First-principles data

Calculations on dititanium carbide (P-3m1, No. 164) with r²SCAN yield a volumetric mass density of 4.491 g/cm³, an average nearest-neighbour interatomic distance of 2.113 Å, a lattice parameter a of 3.059 Å, a c of 4.915 Å and a minimum distance from Ti to any other atom of 2.113 Å.

Calculations on InZn2Sn (Fm-3m, No. 225) with r²SCAN yield a volumetric mass density of 7.171 g/cm³, an average nearest-neighbour interatomic distance of 3.015 Å, a lattice parameter a of 6.962 Å and a ⟨d⟩ from the Zn site to its 8 NNs of 3.015 Å.

Calculations on Pt2PdGa (P4/mmm, No. 123) with r²SCAN yield a volumetric mass density of 15.86 g/cm³, an average nearest-neighbour interatomic distance of 2.666 Å, a lattice parameter a of 2.849 Å, a c of 7.305 Å and a ⟨d⟩ from the Pd site to its 12 NNs of 2.839 Å.

Calculations on BaSrCa4P4 (C2/m, No. 12) with HSE yield a volumetric mass density of 2.838 g/cm³, an average nearest-neighbour interatomic distance of 2.941 Å, a lattice parameter a of 17.40 Å, a cell parameter along the b axis of 4.735 Å, a c of 8.196 Å and a β angle of the conventional unit cell of 118.1 deg.

Calculations on Sr3GaO (Pm-3m, No. 221) with r²SCAN yield a volumetric mass density of 4.311 g/cm³, an average nearest-neighbour interatomic distance of 2.772 Å, a lattice parameter a of 5.120 Å and a ⟨d⟩ from the Ga site to its 12 NNs of 3.621 Å.

With r²SCAN, we obtain for LaScS2 (P4/mmm, No. 123) a volumetric mass density of 4.621 g/cm³, an average nearest-neighbour interatomic distance of 2.807 Å, a mean Sc–neighbor distance (6 nearest neighbors) of 2.814 Å and a mean La–neighbor distance (6 nearest neighbors) of 2.814 Å.

Calculations on SiN2 (Pa-3, No. 205) (+1% uniaxial strain along [110]) with r²SCAN yield a volumetric mass density of 4.223 g/cm³, an average nearest-neighbour interatomic distance of 1.613 Å, a d_min(Si–first shell) of 1.890 Å, a first-shell Si bond distance (max.) of 1.906 Å and a mean strain normal to the load axis of -0.100 %.

Calculations on RbCdYBr5Cl (P1) with HSE yield a volumetric mass density of 3.511 g/cm³, an average nearest-neighbour interatomic distance of 2.800 Å, a lattice parameter a of 7.152 Å, a cell parameter along the b axis of 7.192 Å, a c of 7.609 Å and a mean Br–neighbor distance (2 nearest neighbors) of 2.798 Å.

With HSE, we obtain for GaAlB2Sb4 (Amm2) a volumetric mass density of 5.426 g/cm³, an average nearest-neighbour interatomic distance of 2.413 Å, a lattice parameter a of 3.983 Å, a cell parameter along the b axis of 7.965 Å, a c of 11.68 Å and a ⟨d⟩ from the Sb site to its 4 NNs of 2.475 Å.

Calculations on La4Ti2MgZnN2 (I4/mmm, No. 139) with r²SCAN yield a volumetric mass density of 5.529 g/cm³, an average nearest-neighbour interatomic distance of 2.545 Å, a lattice parameter a of 7.587 Å, a c of 8.025 Å and a ⟨d⟩ from the La site to its 2 NNs of 2.682 Å.

Calculations on CdHg4SeS2Te2 (Cm, No. 8) with r²SCAN yield a volumetric mass density of 7.227 g/cm³, an average nearest-neighbour interatomic distance of 2.626 Å, a lattice parameter a of 14.65 Å, a cell parameter along the b axis of 4.424 Å, a c of 10.78 Å and a β angle of the conventional unit cell of 120.2 deg.

Measurements on TlYTe2 (monoclinic) find a density of 6.7 g/cm³ (X-ray density). With HSE, we obtain for TlYTe2 (R3m, No. 160) a volumetric mass density of 6.466 g/cm³, an average nearest-neighbour interatomic distance of 3.190 Å, a lattice parameter a of 4.421 Å, a c of 24.97 Å and a ⟨d⟩ from the Y site to its 6 NNs of 3.093 Å.

Experimentally, KBe2BO3F2 (R32) has a density of 2.4 g/cm³ (single crystal) and a = 4.427, c = 18.744 Å. Calculations on KBe2BO3F2 (R32) with r²SCAN yield a volumetric mass density of 2.440 g/cm³, an average nearest-neighbour interatomic distance of 1.589 Å, a lattice parameter a of 4.426 Å, a c of 18.52 Å and a ⟨d⟩ from the K site to its 6 NNs of 2.742 Å.

Calculations on BaPdLiGa (R3m, No. 160) with r²SCAN yield a volumetric mass density of 5.422 g/cm³, an average nearest-neighbour interatomic distance of 2.731 Å, a lattice parameter a of 4.484 Å, a c of 16.91 Å and a ⟨d⟩ from the Li site to its 6 NNs of 2.671 Å.

Calculations on LaAuPdIn (R3m) with r²SCAN yield a volumetric mass density of 9.975 g/cm³, an average nearest-neighbour interatomic distance of 2.851 Å, a lattice parameter a of 4.751 Å, a c of 14.23 Å and a ⟨d⟩ from the Au site to its 10 NNs of 3.063 Å.

Experiment gives YNbO4 (β-fergusonite, C2/c) a density of 5.57 g/cm³ (calculated from cell). Calculations on yttrium niobate (I41/amd, No. 141) with r²SCAN yield a volumetric mass density of 4.669 g/cm³, an average nearest-neighbour interatomic distance of 1.916 Å, a lattice parameter a of 7.244 Å, a c of 6.664 Å and a ⟨d⟩ from the Nb site to its 4 NNs of 1.843 Å.